The H–Y complex (Hᵢ–Y(Zr)) in ZrHfO₄ (Pc, #7) (polar orthorhombic phase, Hf and Zr in alternate (001) planes, charge +1, spin 1/2, about C1 symmetry, nucleus: O with 2 Hf at 2.06 to 2.33 Å, 1 Zr at 2.20 Å and 1 O at 2.34 Å, 2.34 Å from the atom with the most spin) was studied in HSE06 (remark: a lower, rearranged state exists), where its ¹⁷O A-tensor eigenvalue of smallest magnitude equals 9.62 MHz, its principal component of A(¹⁷O) with the second-largest magnitude equals 10.7 MHz, its ¹⁷O HFC principal value A_ii (greatest in magnitude) equals -151 MHz and its core correction A_1c to the ¹⁷O Fermi-contact hyperfine coupling equals 46.4 MHz.

Within HSE06, Ag on Hf's site in monoclinic HfO2 (P21/c) (charge +2, spin 1/2, about C1 symmetry, nucleus: O with 3 Hf at 2.15 to 2.21 Å, with the most spin) is found to have a ¹⁷O A-tensor eigenvalue of smallest magnitude of 70.4 MHz, a principal component of A(¹⁷O) with the second-largest magnitude of 71.1 MHz, a ¹⁷O HFC principal value A_ii (greatest in magnitude) of -288 MHz and a core correction A_1c to the ¹⁷O Fermi-contact hyperfine coupling of 102 MHz.

Within HSE06, the La–C complex (LaAl–CAl) in α-Al₂O₃ (R3̄c, #167) (charge -2, spin 1/2, about C1 symmetry, nucleus: O with 4 Al at 1.84 to 1.99 Å, 2.37 Å from the atom with the most spin) is found to have a ¹⁷O A-tensor eigenvalue of smallest magnitude of -18.2 MHz, a principal component of A(¹⁷O) with the second-largest magnitude of -18.4 MHz, a ¹⁷O HFC principal value A_ii (greatest in magnitude) of -36.6 MHz and a core correction A_1c to the ¹⁷O Fermi-contact hyperfine coupling of 4.43 MHz.

Co on Hf's site in HfSiO4 (I41/amd) (charge -3, spin 1, about C2v symmetry, nucleus: O with 1 Si at 1.59 Å, 1 Hf at 2.11 Å and 1 Co at 2.27 Å, 2.27 Å from the atom with the most spin, mean of 2 alike) was studied in HSE06, where its ¹⁷O A-tensor eigenvalue of smallest magnitude equals -9.74 MHz, its principal component of A(¹⁷O) with the second-largest magnitude equals -9.87 MHz, its ¹⁷O HFC principal value A_ii (greatest in magnitude) equals -13.6 MHz and its core correction A_1c to the ¹⁷O Fermi-contact hyperfine coupling equals 0.23 MHz.

F on O's site next to Hf on Ge's site in α-quartz GeO2 (P3121) (charge 0, spin 1/2, about C1 symmetry, nucleus: O with 1 Ge at 1.73 Å and 1 Hf at 1.93 Å, 3.39 Å from the atom with the most spin) was studied in HSE06 (remark: this charge is never the stable one), where its ¹⁷O A-tensor eigenvalue of smallest magnitude equals -16.6 MHz, its principal component of A(¹⁷O) with the second-largest magnitude equals -17.0 MHz, its ¹⁷O HFC principal value A_ii (greatest in magnitude) equals -22.1 MHz and its core correction A_1c to the ¹⁷O Fermi-contact hyperfine coupling equals 0.99 MHz.

Within HSE06, the N–Mg complex (NO–MgZr) in monoclinic ZrO₂ (charge 0, spin 1/2, on the O site with 3 Zr at a mean 2.09 Å, about C1 symmetry, nucleus: O with 1 N at 1.37 Å, 1 Mg at 2.16 Å and 1 Zr at 2.22 Å, 1.37 Å from the atom with the most spin) is found to have a ¹⁷O A-tensor eigenvalue of smallest magnitude of 12.9 MHz, a principal component of A(¹⁷O) with the second-largest magnitude of 16.6 MHz, a ¹⁷O HFC principal value A_ii (greatest in magnitude) of -85.9 MHz and a core correction A_1c to the ¹⁷O Fermi-contact hyperfine coupling of 26.4 MHz.

Within HSE06, Hg on the Si site (HgSi) in alpha-quartz SiO₂ (charge +1, spin 3/2, about C1 symmetry, nucleus: O with 2 Si at 1.60 to 1.62 Å, 2.54 Å from the atom with the most spin) (remark: a lower, rearranged state exists; the ground state is unsure) is found to have a ¹⁷O A-tensor eigenvalue of smallest magnitude of -4.16 MHz, a principal component of A(¹⁷O) with the second-largest magnitude of -4.23 MHz, a ¹⁷O HFC principal value A_ii (greatest in magnitude) of -10.2 MHz and a core correction A_1c to the ¹⁷O Fermi-contact hyperfine coupling of 1.46 MHz.

Within HSE06, Ni on the Ti site (NiTi) in anatase TiO₂ (charge +1, spin 1/2, about Cs symmetry, nucleus: O with 1 Ni at 1.84 Å and 2 Ti at 1.95 to 1.97 Å, 3.65 Å from the atom with the most spin) (remark: a lower, rearranged state exists) is found to have a ¹⁷O A-tensor eigenvalue of smallest magnitude of 4.23 MHz, a principal component of A(¹⁷O) with the second-largest magnitude of 4.93 MHz, a ¹⁷O HFC principal value A_ii (greatest in magnitude) of 12.9 MHz and a core correction A_1c to the ¹⁷O Fermi-contact hyperfine coupling of -2.18 MHz.

The vacancy–Zr complex (VO–ZrLa) in A-La₂O₃ (charge +2, spin 1/2, on the O site with 4 La at a mean 2.39 Å, about C3v symmetry, nucleus: O with 6 La at 2.63 to 2.80 Å, 2.63 Å from the atom with the most spin, mean of 3 alike) was studied in HSE06, where its ¹⁷O A-tensor eigenvalue of smallest magnitude equals -2.54 MHz, its principal component of A(¹⁷O) with the second-largest magnitude equals -2.54 MHz, its ¹⁷O HFC principal value A_ii (greatest in magnitude) equals -6.96 MHz and its core correction A_1c to the ¹⁷O Fermi-contact hyperfine coupling equals 0.75 MHz.

Within HSE06, Al on Y's site next to Ge on Y's site in cubic Y2O3 (Ia-3) (charge 0, spin 1/2, on the Y site with 6 O at a mean 2.28 Å and the Y site with 6 O at a mean 2.28 Å, about C1 symmetry, nucleus: O with 3 Y at 2.16 to 2.23 Å, 2.63 Å from the atom with the most spin) (remark: this charge is never the stable one) is found to have a ¹⁷O A-tensor eigenvalue of smallest magnitude of -30.9 MHz, a principal component of A(¹⁷O) with the second-largest magnitude of -31.0 MHz, a ¹⁷O HFC principal value A_ii (greatest in magnitude) of -59.9 MHz and a core correction A_1c to the ¹⁷O Fermi-contact hyperfine coupling of 7.50 MHz.

The Fe–Ca complex (FeGa–CaGa) in β-Ga₂O₃ (C2/m, #12) (charge -1, spin 5/2, on the Ga site with 6 O at a mean 2.00 Å and the Ga site with 6 O at a mean 2.00 Å, about C1 symmetry, nucleus: O with 3 Ga at 1.85 to 2.11 Å and 1 Fe at 2.08 Å, 2.08 Å from the atom with the most spin) was studied in HSE06, where its ¹⁷O A-tensor eigenvalue of smallest magnitude equals -6.64 MHz, its principal component of A(¹⁷O) with the second-largest magnitude equals -6.92 MHz, its ¹⁷O HFC principal value A_ii (greatest in magnitude) equals -15.6 MHz and its core correction A_1c to the ¹⁷O Fermi-contact hyperfine coupling equals 2.12 MHz.